GaAs in F4̄3m, Cu interstitial at the (111) CTB, a rotation twin, charge +1, relative to its lowest site in the bulk on the polar fault's lower-energy side; r²SCAN (VASP) (remark: not checked against measurements; uncertain by about 0.005 eV from the potential step across the fault); E_site (3.7 Å from the fault midplane toward the cation face, neighbors: 4 As) -0.015 eV; site energy at 4.6 Å from the fault center toward the cation face, next to 3 As and 3 Ga 0.012 eV; site energy at 5.2 Å from the fault center toward the anion face, next to 3 As and 3 Ga 0.021 eV; site energy at 6.7 Å from the fault center toward the cation face, next to 3 As and 3 Ga 0.009 eV
Al in Fm3̄m, Al-site Au at the (111) ISF, relative to its site in the bulk; PBEsol on rescaled r²SCAN geometries (VASP) (remark: not checked against measurements); relative energy of the site with local hexagonal stacking at a distance of 1.2 Å from the middle of the fault 0.016 eV; site energy at 3.5 Å from the fault center (cubic stacking) 0.060 eV; site energy at 5.8 Å from the fault center (cubic stacking) -0.041 eV
Si in Fd3̄m, Ga_Si at the (111) extrinsic stacking fault, charge -1, relative to its site in the bulk; HSE06 on r²SCAN geometries (VASP) (remark: not checked against measurements); site energy at 1.2 Å from the fault center (cubic stacking) -0.009 eV; relative energy of the site with local hexagonal stacking at a distance of 2.0 Å from the middle of the fault -0.028 eV; relative energy of the site with local hexagonal stacking at a distance of 4.3 Å from the middle of the fault -0.030 eV
SiC in P6₃mc, Al_Si at a triple Shockley stacking fault (3SSF) of type (5,3) on (0001), 4H polytype, Zhdanov numbers counted towards the Si face, charge -1, relative to its hexagonal site in the bulk on the polar fault's lower-energy side; HSE06 on r²SCAN geometries (VASP) (remark: not checked against measurements; uncertain by about 0.01 eV from the potential step across the fault); segregation energy E_seg (negative if favorable) in locally cubic stacking, 0.9 Å from the fault center on the anion-face side 0.134 eV; E_site at d = 1.6 Å from the fault center (cation-face side, hexagonal layer) 0.065 eV